Computed values

Crystal	Space group	System	Method	Remark	Result
orthorhombic HfTi₂N	Cmmm	-	mBEEF	-	calculated electronic band gap 0.00 eV
LaVN2	P31	-	DFT-r2SCAN	-	N(E) within ~0.4 eV of EF 0.590 states/eV per atom
orthorhombic zinc germanium nitride	-	copper substituting for zinc, 1 in 8	DFT-r2SCAN	-	M_tot per cell 1 μ_B; maximum local spin moment 0.559 μ_B
MgIn2Ga2	P4/mbm	(100) surface, 7.2 Å film	BEEF-vdW	doubtful	N(E) within ~0.2 eV of EF 0.380 states/eV per atom
TiVAl₂	-	slab model of the (100) surface, about 8 Å thick ({110} on the underlying tetragonal axes), with Tl for the outermost Al	DFT (LDA)	doubtful	WF 4.41 eV
tetragonal Au₃Ag₂	I4/mmm	(110) face, 8.1 Å film	EAM (force field)	-	surface formation energy 1.03 J/m2
monoclinic CsAuSe₂S	C2/c	(001) face, 3.5 Å film	DFT-PBEsol	-	calculated minimum direct band gap 2.272 eV
orthorhombic TaCo₆Al₅	Cmmm	-	BEEF-vdW	-	N(E) within ~0.4 eV of EF 0.507 states/eV per atom; spin polarization near the Fermi level 31.86 %; maximum local spin moment 0.473 μ_B